{"formula": "periclase (MgO)", "case": "Ti–B defect pair (Ti_Mg–B_Mg), charge 0, spin 3/2, about C1 symmetry, nucleus: O with 5 Mg at 1.96 to 2.05 Å, 4.81 Å from the atom with the most spin", "xc": "HSE06", "remark": "a state with opposed spins is lower; the ground state is unsure", "principal ¹⁷O hyperfine value (smallest in size) [MHz]": -13.2, "principal ¹⁷O hyperfine value (middle in size) [MHz]": -13.2, "principal ¹⁷O hyperfine value (largest in size) [MHz]": -18.2, "core-polarization part of the isotropic ¹⁷O hyperfine coupling [MHz]": 1.03}
{"formula": "amorphous In-Zn oxide (In:Zn = 1:1)", "case": "In atom (bonded to 5 O and 1 H; to 6 O without the defect; 1.96 Å from the defect) at an O vacancy holding one H (charge +1; as H on metal; the missing O was bonded to 3 In; nearest metals In at 1.9 Å, In at 2.3 Å, In at 2.6 Å, Zn at 3.3 Å and Zn at 3.3 Å)", "xc": "r²SCAN", "remark": "not checked against measurements; a learned potential made the glass; includes a lasting rearrangement of the glass; without the cell's charged background, about 0.2 eV higher per unit of positive charge; with the core hole its sign may differ", "initial-state In 1s binding-energy shift (relative to its element's mean in the defect-free film) [eV]": 0.07, "initial-state In 1s binding-energy shift (relative to the same atom without the defect) [eV]": 0.24}
{"formula": "(100)-oriented Si0.5Ge0.5 (2×1 reconstruction, starting termination of one H per dimer atom, subsequent HCl uptake of 1.6 nm⁻²)", "case": "recoil ejection of H from the surface, single trajectory, H bonded to 1 surface Ge atom and 0.49 Å lower than the highest atom, given 3.315 eV of kinetic energy along the outward normal, 1.22 nm² supercell, T = 0 K", "xc": "r²SCAN molecular dynamics", "kinetic energy of the H along the normal (at 2.26 fs) [eV]": 2.28, "kinetic energy of the H along the normal (at 5.29 fs) [eV]": 0.98, "kinetic energy of the H along the normal (at 9.86 fs) [eV]": 0.44, "kinetic energy of the H along the normal (at 16.39 fs) [eV]": 0.22}
{"formula": "amorphous phase of In-Ga-Zn-O with 1:3:6 cation stoichiometry", "case": "Zn atom (neighbours O at 1.95, 2.11 and 2.23 Å; H at 1.73 Å; nearest metal Zn at 2.67 Å; 1.66 Å from the defect) at an O vacancy with one H 2.3 Å away (charge -1; as H on metal; the missing O was bonded to 1 Ga and 3 Zn; the metals nearest to the vacant site are Ga at 1.5 Å, Zn at 1.7 Å, Zn at 1.7 Å, Zn at 2.6 Å and In at 3.4 Å)", "xc": "HSE06 ΔSCF on r²SCAN geometries", "remark": "not checked against measurements; a learned potential made the glass; metals trap two of the electrons, and in HSE06 such forms are almost never as stable as charge +1; without the cell's charged background, about 0.2 eV higher per unit of positive charge", "core-level Zn 2p binding-energy shift (relative to its element's mean in the defect-free film) [eV]": 0.18}
{"formula": "gaseous GaH3", "case": "name: gallium trihydride", "xc": "G0W0@ωB97X-D3(BJ)//ωB97X-D3(BJ)", "remark": "not checked against measurements", "binding energy of occupied level 2 (counted from the highest, with levels of like energy grouped) [eV]": 15.8, "binding energy of occupied level 3 (counted from the highest, with levels of like energy grouped) [eV]": 26.6}
{"formula": "A-type La2O3", "case": "La-site Si (Si_La), net magnetization 1 μB (q = 0), 0 μB (q = -1), metastable geometry for q = 0", "xc": "r²SCAN + one-dimensional multiphonon theory with HSE06 coupling", "remark": "one charge is never the lowest (negative U); the host also self-traps holes; other routes probably dominate; such values missed their lab check badly, and real capture can be far faster", "direct multiphonon capture cross-section at 300 K (hole capture at charge -1) [cm²]": 4.5e-21}
{"formula": "V_Ga near the interface of Si3N4 on the polar faces of Al0.25Ga0.75N", "case": "site 5.8 Å inside Al0.25Ga0.75N from interface 1, where the metal face (0001) of Al0.25Ga0.75N meets Si3N4, with 4 N nearest neighbours", "xc": "TASK", "remark": "one site in one model; the same calculation in HSE06 missed its lab check", "effective correlation energy U (charge -1) [eV]": 0.42, "effective correlation energy U (charge -2) [eV]": 0.50}
{"formula": "non-crystalline In-Ga oxide of metal composition In:Ga = 3:1", "case": "In atom (bonded to 5 O; to 6 O without the defect; 2.47 Å from the defect) at an O vacancy (charge 0; the missing O was bonded to 4 In; nearest metals In at 1.5 Å, In at 2.2 Å, In at 2.2 Å, In at 2.5 Å and In at 3.7 Å)", "xc": "r²SCAN", "remark": "such values missed their lab check, which had only other elements; a learned potential made the glass", "quadrupole coupling C_Q of ¹¹⁵In [MHz]": 275, "field-gradient asymmetry η": 0.81}
{"formula": "hydroxylated β-Ga2O3(010) with 5.8 terminal and 5.8 bridging OH/nm²", "case": "reaction O-Ga(NMe2)2* + H2O → O-Ga(NMe2)(OH)* + HNMe2 (co-reactant's ligand exchange; following O-H* + Ga(NMe2)3 → O-Ga(NMe2)2* + HNMe2; the grafted Ga is bonded to one O and one OH of the surface), in-plane supercell area 1.37 nm²", "xc": "RPBE//r²SCAN+rVV10", "remark": "r2SCAN+rVV10 missed its lab check on barriers; a higher saddle may lie on the way; the saddle covers only a later part of the step", "activation barrier (from the adsorbed state) [eV]": 0.59, "transition-state energy (relative to the separated reactants) [eV]": 0.41}
{"formula": "wurtzite ZnO", "sg": "P63mc", "case": "Sn on Zn's site next to interstitial H, net spin 0 μB at charge +3 and 1 μB at charge +2, in a metastable form at charge +3", "xc": "HSE06", "remark": "one charge is never the lowest (negative U); the pair isn't bound at some charges; from an extrapolated curve; such values missed their lab check", "relaxation energy (charge +2, from the geometry of charge +3) [eV]": 0.80}
{"formula": "a single Au adatom on Cu(110) under 3% of biaxial compression", "xc": "PBEsol", "remark": "not checked against measurements", "hopping diffusion barrier in the easiest direction [eV]": 0.421, "hopping diffusion barrier in the second easiest direction [eV]": 1.016, "barrier for exchange with a surface atom [eV]": 0.250}
{"formula": "monoclinic ZrO2", "sg": "P21/c", "case": "Sr–Ge defect pair (Sr_Zr–Ge_Zr), charge -1, spin 1/2, about C1 symmetry, nucleus: O with 3 Zr at 2.06 to 2.14 Å, 2.71 Å from the atom with the most spin", "xc": "r²SCAN on HSE06 geometries", "remark": "this charge is never the stable one; in a test radical the isotropic part was over 25% off the all-electron value", "isotropic ¹⁷O hyperfine coupling a [MHz]": -5.55, "axial ¹⁷O hyperfine coupling b (A∥ = a + 2b) [MHz]": -3.84}